Computed values

formula; symmetry; case; method; result
Mo6CoAg; Pm-3; -; DFT-PBEsol; lattice constant a 4.912 Å
IrAl6Si2; #189; (10-10)-oriented surface, 17.3 Å film; r2SCAN+SOC; work function 3.8 eV
MgLa3In12; P4/mmm; Hf substituting for La (site 1 of 2), 1 in 6; PET-OMat-S (machine-learned potential); substitution energy 1.7 eV
MgAu8Ga2; #12; (110)-oriented surface, 7.7 Å film; DFT (r2SCAN); work function 4.9 eV